DFT results

| crystal | symmetry | method | result |
|---|---|---|---|
| MnPdAuIn | F-43m | DFT-r2SCAN | magnetization 0.75 T; Fermi-level spin polarization -17 % |
| SrCo2P4 | No. 139 | DFT-r2SCAN | magnetization 0.073 T; Fermi-level spin polarization 4 % |
| Sc3Zn4Ga2 | C2/m | DFT-r2SCAN | magnetization 0.071 T; Fermi-level spin polarization 9 % |
| NbCrMnGa | No. 216 | DFT-r2SCAN | magnetization 0.63 T; Fermi-level spin polarization -90 % |
| SrCa2Ga2 | No. 12 | DFT-r2SCAN | magnetization 0.018 T; Fermi-level spin polarization 33 % |
| Sr2Am(PO4)2 | No. 166 | DFT-r2SCAN | magnetization 0.49 T |
| CrCoP2 | No. 31 | DFT-r2SCAN | magnetization 0.52 T; Fermi-level spin polarization -46 % |
| MgCo6As2P2 | No. 38 | DFT-r2SCAN | magnetization 0.22 T; Fermi-level spin polarization 14 % |